At the MACE-MPA-0+D3(BJ) (machine-learned potential) level, Ca2BiSbO6 (space group No. 148) shows a formation energy per atom of -2.32 eV/atom.

At the HISS level, a neutral Ti-on-Hf antisite defect (Ti_Hf) in ordered Hf0.5Ti0.5N (space group No. 194) (32-atom supercell) shows a density of states within about 0.4 eV of the Fermi energy of 0.079 states/eV per atom.

According to r2SCAN0, Ca6HfSe6S2 (space group No. 139) (remark: doubtful: it includes the strain energy of another functional's geometry) has a mixing energy relative to Ca6HfS8 and Ca6HfSe8 in the Fm-3m structure of 8.003 meV per atom.

At the PBEsol level, Mg2Zn3S3Te2 (space group No. 160) (remark: without LO-TO splitting) shows a highest Γ-point phonon frequency of 357 cm⁻¹.

At the r2SCAN+D4 level, a sheet of InBi2Te4 (space group R-3m) (1 layer) shows a theoretical bandgap of 0.00 eV.

According to r2SCAN+SOC, the HgSn3SbAs (001) surface (space group No. 11) (thickness t = 8.9 Å) has a work function φ of 4.26 eV.

According to optPBE-vdW, ordered IrIn0.2Al0.8 (space group No. 123) (remark: doubtful: it includes the strain energy of another functional's geometry) has a formation energy per atom of -0.77 eV/atom.

According to r²SCAN, the (110) surface of TiRuCoAl (space group F-43m) (8.3 Å film) has an average distance from each atom to its closest neighbor of 2.476 angstrom, a film thickness (nucleus to nucleus) of 6.441 angstrom and a minimum nearest-neighbour distance of 2.391 angstrom.

According to r²SCAN, a neutral Al-on-Mn antisite in FeMnAl2 (space group P4/mmm) (32-atom cell) (remark: doubtful) has a density of states within about 0.4 eV of the Fermi energy of 0.515 states/eV per atom, a spin polarization around the Fermi energy of -31.12 %, a M_tot per cell of 27.33 μB and a largest local spin magnetic moment μ_spin of 3.328 μB.

According to r²SCAN, Zn on the Mg site (Zn_Mg) in Sr2MgIr4Ge3 (strontium magnesium iridium germanide) (space group No. 115) (1 out of 4) has a density of states within about 0.4 eV of the Fermi energy of 0.357 states/eV per atom.

According to rVV10, Al on the Sn site (Al_Sn) in TaSn2S4Se2 (space group No. 164) (1 out of 8) has a density of states within about 0.4 eV of the Fermi energy of 0.370 states/eV per atom.

At the r²SCAN level, La3PdIn11 (space group P4/mmm) shows a density of states within about 0.4 eV of the Fermi energy of 0.454 states/eV per atom.